First-principles data

OH-terminated amorphous Al$_{2}$O$_{3}$ (7.2 OH nm⁻²), reaction OctSH → C8H17S* + H* (by S-H scission; OctSH = 1-octanethiol), cell footprint 2.22 nm², gas pressure set to 10 Pa | transition-state theory on r2SCAN+rVV10 (remark: this method missed its lab check on sticking probabilities; one patch of a glass that a learned potential made; the slab has a lower form; with estimated vibrations) | log10 of the frequency factor for reaction of the adsorbed molecule in s⁻¹ at 250 °C: 12.1 | log10(k/s⁻¹) from the adsorbed state at 250 °C: 6.3
amorphous SiO2 with 4.1 OH per nm², reaction MoOF4 → MoOF3* + F* at a full inhibitor layer of acetic acid (bound by AcOH + OH* → C2H3O2* + H2O; 3.4 per nm²), less one molecule per cell,, 1.45 nm² cell, gas at 10 Pa | transition-state theory on r2SCAN+rVV10 (remark: not checked against measurements; one patch of a glass that a learned potential made; the slab has a lower form; with estimated vibrations) | log10 of the frequency factor for reaction of the adsorbed molecule in s⁻¹ at 400 °C: 13.2 | log10(k/s⁻¹) from the adsorbed state at 400 °C: 1.8
bare Cu(111) surface, reaction [C4H8S]H* + RuO4 → [C4H8S]ORuO2(OH)* at a full inhibitor layer of butanethiol (bound by BuSH → C4H9S* + ½ H2; 6.1 per nm²), cell footprint 1.48 nm², gas pressure set to 10 Pa | transition-state theory on r2SCAN+rVV10 (remark: not checked against measurements; an unconfirmed saddle; the adsorbed precursor is ionized, so this holds only at about one per cell; with estimated vibrations) | log10 of the frequency factor for reaction of the adsorbed molecule in s⁻¹ at 250 °C: 12.3 | log10(k/s⁻¹) from the adsorbed state at 250 °C: 0.3
bare Co(0001) surface, reaction CoCp2 → C10H9Co* + H* (by C-H scission; CoCp2 = bis(cyclopentadienyl)cobalt) at a full inhibitor layer of aniline (bound by aniline → C6H6N* + ½ H2; 2.0 per nm²), less one molecule per cell,, cell footprint 1.47 nm², gas pressure set to 10 Pa | transition-state theory on r2SCAN+rVV10 (remark: not checked against measurements; an unconfirmed saddle; with estimated vibrations) | log10 of the frequency factor for reaction of the adsorbed molecule in s⁻¹ at 250 °C: 11.2 | log10(k/s⁻¹) from the adsorbed state at 250 °C: 8.8
bare Ru(0001) surface, reaction [C6H13S]* + Hf(NMe2)4 → NMe2* + [C6H13S]Hf(NMe2)3 (Hf(NMe2)4 = tetrakis(dimethylamido)hafnium) at a full inhibitor layer of hexanethiol (bound by HexSH → C6H13S* + ½ H2; 5.7 per nm²), cell footprint 1.57 nm², gas pressure set to 10 Pa | transition-state theory on r2SCAN+rVV10 (remark: not checked against measurements; from a constrained structure, not a true saddle; with estimated vibrations) | log10 of the frequency factor for reaction of the adsorbed molecule in s⁻¹ at 250 °C: 8.6 | log10(k/s⁻¹) from the adsorbed state at 250 °C: -57.0
OH-terminated amorphous Ta$_{2}$O$_{5}$ (4.7 OH nm⁻²), reaction O-H* + Ru(tmm)(CO)3 → O-Ru(CO)3(tmm·H)* (Ru(tmm)(CO)3 = tricarbonyl(trimethylenemethane)ruthenium) at a full inhibitor layer of (dimethylamino)trimethylsilane (bound by SiMe3(NMe2) + H* → SiC3H9* + C2H7N; 3.9 per nm²), cell footprint 1.27 nm², gas pressure set to 10 Pa | transition-state theory on r2SCAN+rVV10 (remark: not checked against measurements; a structure isn't fully relaxed; from a constrained structure, not a true saddle; one patch of a glass that a learned potential made; the slab has a lower form; with estimated vibrations) | log10 of the frequency factor for reaction of the adsorbed molecule in s⁻¹ at 250 °C: 12.9 | log10(k/s⁻¹) from the adsorbed state at 250 °C: -45.6
bare Mo(110) surface, reaction [C5H14NSi]* + HfCl4 → Cl* + [C5H14NSi]HfCl3* at a full inhibitor layer of (dimethylamino)trimethylsilane (bound by SiMe3(NMe2) → SiC5H14N* + ½ H2; 2.0 per nm²), cell footprint 1.54 nm², gas pressure set to 10 Pa | transition-state theory on r2SCAN+rVV10 (remark: not checked against measurements; with estimated vibrations) | log10 of the frequency factor for reaction of the adsorbed molecule in s⁻¹ at 250 °C: 12.5 | log10(k/s⁻¹) from the adsorbed state at 250 °C: 4.6
hydroxylated monoclinic ZrO2(-111), with 4.5 bridging OH per nm², reaction [C2H3O2]* + Ru(tmm)(CO)3 → [C2H3O2]Ru(tmm)(CO)2* + CO (Ru(tmm)(CO)3 = tricarbonyl(trimethylenemethane)ruthenium) at a full inhibitor layer of acetic acid (bound by AcOH + OH* → C2H3O2* + H2O; 4.5 per nm²), less one molecule per cell,, 1.33 nm² cell, gas at 10 Pa | transition-state theory on r2SCAN+rVV10 (remark: not checked against measurements; an unconfirmed saddle; with estimated vibrations) | log10 of the frequency factor for reaction of the adsorbed molecule in s⁻¹ at 250 °C: 13.2 | log10(k/s⁻¹) from the adsorbed state at 250 °C: -6.0
clean (100) surface of TiN, reaction [C5H7O2]* + Ru(C6H6)(chd) → [C5H7O2]Ru(C6H6)* + chd (Ru(C6H6)(chd) = (benzene)(1,3-cyclohexadiene)ruthenium) at a full inhibitor layer of acetylacetone (enol) (bound by Hacac → C5H7O2* + ½ H2; 3.4 per nm²), less one molecule per cell,, cell footprint 1.78 nm², gas pressure set to 10 Pa | transition-state theory on r2SCAN+rVV10 (remark: not checked against measurements; a higher saddle may lie on the way; from a constrained structure, not a true saddle; its electronic state is in doubt; with estimated vibrations) | log10 of the frequency factor for reaction of the adsorbed molecule in s⁻¹ at 250 °C: 13.0 | log10(k/s⁻¹) from the adsorbed state at 250 °C: -16.6
OH-covered Cu$_{2}$O(100) (5.6 bridging OH per nm²), a model for native Cu oxide, reaction O-H* + Ru(tmm)(CO)3 → O-Ru(CO)3(tmm·H)* (Ru(tmm)(CO)3 = tricarbonyl(trimethylenemethane)ruthenium) at a full inhibitor layer of butanethiol (bound by BuSH + OH* → C4H9S* + H2O; 5.6 per nm²), less one molecule per cell,, cell footprint 1.43 nm², gas pressure set to 10 Pa | transition-state theory on r2SCAN+rVV10 (remark: not checked against measurements; from a constrained structure, not a true saddle; with estimated vibrations) | log10 of the frequency factor for reaction of the adsorbed molecule in s⁻¹ at 250 °C: 12.9 | log10(k/s⁻¹) from the adsorbed state at 250 °C: -29.1
bare W(110) surface, reaction [O]* + HfCp(NMe2)3 → NMe2* + [O]Hf(C5H5)(NMe2)2 (HfCp(NMe2)3 = (cyclopentadienyl)tris(dimethylamido)hafnium) at a full inhibitor layer of butanoic acid (bound by nPrCOOH → C4H7O* + O* + ½ H2; 4.0 per nm²), cell footprint 1.48 nm², gas pressure set to 10 Pa | transition-state theory on r2SCAN+rVV10 (remark: not checked against measurements; from a constrained structure, not a true saddle; with estimated vibrations) | log10 of the frequency factor for reaction of the adsorbed molecule in s⁻¹ at 250 °C: 8.2 | log10(k/s⁻¹) from the adsorbed state at 250 °C: -29.2
w-CoO(0001) with a bridging OH density of 5.7 × 10¹⁴ cm⁻² (Co native oxide model), reaction [C4H9S]* + Hf(NMe2)4 → NMe2* + [C4H9S]Hf(NMe2)3 (Hf(NMe2)4 = tetrakis(dimethylamido)hafnium) at a full inhibitor layer of butanethiol (bound by BuSH + OH* → C4H9S* + H2O; 5.7 per nm²), less one molecule per cell,, cell footprint 1.40 nm², gas pressure set to 10 Pa | transition-state theory on r2SCAN+rVV10 (remark: not checked against measurements; from a constrained structure, not a true saddle; with estimated vibrations) | log10 of the frequency factor for reaction of the adsorbed molecule in s⁻¹ at 250 °C: 9.9 | log10(k/s⁻¹) from the adsorbed state at 250 °C: -34.8